DFT results

Z-phase TaCrN [P4/nmm] | OFR2 | ΔH$_f$ -0.90 eV/atom